* bare InAs(110) surface, surface In atom (bonded to 3 As, and to C of the adsorbate; 0.1 Å below the adsorbate-free surface's top heavy atom) beside the adsorbed product of the step AlMe3 → AlMe2* + Me*, adsorption density 0.64 nm⁻²: r2SCAN ΔSCF on r2SCAN+rVV10 geometries (remark: its lab check passed, but had no case like this; its calibration, in a metal, may not carry over; the product may have lower forms) E_B(In 3d5/2) (adsorbate-free surface E_vac = 0, calibrated to one experimental line) 448.76 eV
* bare InP(110) surface, surface In atom (bonded to 3 P, and to N of the adsorbate; 0.3 Å below the adsorbate-free surface's top heavy atom; one of 2 alike) beside the adsorbed product of the step N2H4 → NHNH2* + H* (N2H4 dissociates at a bond to H), adsorption density 0.68 nm⁻²: r2SCAN ΔSCF on r2SCAN+rVV10 geometries (remark: its lab check passed, but had no case like this; its calibration, in a metal, may not carry over; the product may have lower forms) E_B(In 3d5/2) (adsorbate-free surface E_vac = 0, calibrated to one experimental line) 449.10 eV
* bare bixbyite In2O3(111), surface In atom (bonded to 5 O, and to I of the adsorbate; 1.0 Å below the adsorbate-free surface's top heavy atom) beside reacted SiH2I2 (split into H2ISi (on O) and I (on In)), coverage 0.56 per nm²: r2SCAN ΔSCF on r2SCAN+rVV10 geometries (remark: its lab check passed, but had no case like this; its calibration, in a metal, may not carry over; other products may be lower) E_B(In 3d5/2) (adsorbate-free surface E_vac = 0, calibrated to one experimental line) 449.54 eV
* amorphous InGaZnO₄ bearing 6.9 OH groups per square nanometer, In atom (in C5H8InO3; bonded to 3 O, and to 3 O of the surface) of the adsorbed product of the step O-In(acac)2* + H2O → O-In(OH)(acac)* + Hacac (earlier: In(acac)3 binds at O-H and loses acac as Hacac), adsorption density 0.86 nm⁻²: HSE06 ΔSCF on r2SCAN+rVV10 geometries (remark: its lab check passed, but had no case like this; one small patch, and a learned potential made the glass; the surface is metastable, as it has a lower form; its calibration, in a metal, may not carry over; the product may have lower forms) E_B(In 3d5/2) (adsorbate-free surface E_vac = 0, calibrated to one experimental line) 449.27 eV